1. Sc5Ag4Zn in P4/mmm, -1.5% uniaxial strain along [110]: r²SCAN mean atomic volume 19.5 Å3/atom
2. C5FeO5 in C2/c, #15: r2SCAN+D3(BJ) electron effective mass 3.87 mₑ
3. AgSe2O5 in C2/c, #15, -3% biaxial strain in the (001) plane: r2SCAN+D3(BJ) longest Se–neighbour distance in the first coordination sphere 1.834 Å, ε_zz (z normal to the (001) plane) 2.964 %
4. C5H8BrIN2OSe in P-1, #2: rVV10 (remark: doubtful) electron effective mass 3.00 mₑ
5. Ba2AcLaO4I2 in Pm, #6, Amm2 order with 76% unlike pairs: MACE-MPA-0 (machine-learned potential) mean atomic volume 28.1 Å3/atom
6. HfO2 in Pmn21, +2.25% shear strain between [100] and [010]: PET-OMAD-S+D3(BJ) (machine-learned potential) strain-induced change in total energy 1.710 meV/atom, τ_shear 2.255 GPa
7. Mn2CrSi in I4/mmm, #139: MGGAC D(E) averaged from about 0.2 eV below to about 0.2 eV above E_F 0.593 states/eV per atom, spin polarization P close to the Fermi level -20.18 %, maximum atom-resolved spin moment 2.375 μ_B
8. Pb2FeSbO6 in Fm-3m: HSE06 (remark: not the ground state; doubtful: it includes the strain energy of another functional's geometry) enthalpy of formation -1.36 eV/atom
9. Pb2Mg2SSe3 in P4mm, #99, +1.5% biaxial strain in the (110) plane: SG4 m_h* (harmonic average over directions) 0.287 mₑ, strain-induced change in total energy 4.378 meV/atom, mean in-plane stress (negative in compression) 1.895 GPa
10. Pb2AgCuS2F2 in P-4m2, #115: r²SCAN m_h* (harmonic average over directions) 0.940 mₑ
11. U2PdC2 in I4/mmm, #139: GGA-PBEsol (remark: without LO-TO splitting) highest phonon wavenumber at q = 0 (without LO–TO splitting) 555 cm^-1
12. ZrSnSSe3 in Cm, #8, +1.6% biaxial strain in the (100) plane, other dimensions held: r2SCAN+D3(BJ) D(E) averaged from about 0.2 eV below to about 0.2 eV above E_F 0.143 states/eV per atom, strain-induced change in total energy 5.148 meV/atom, mean in-plane stress (negative in compression) 1.948 GPa
13. ZnMoO4 in Cmcm: HSE06 calculated VBM–CBM gap 5.16 eV [lab value: ZnMoO4 (wolframite, P2/c): band gap = 3.22 eV]
14. In4TeSeS2 in P1, #1, Cm order with 50% unlike pairs: MACE-MPA-0+D3(BJ) (machine-learned potential) mean atomic volume 29.6 Å3/atom
15. Mg3Hg4Se2Te5 in R3m, #160: HSE06 enthalpy of formation -0.67 eV/atom
16. Fe2Ni7 in P-31m, #162: MACE-MPA-0 (machine-learned potential) incompressibility 194 GPa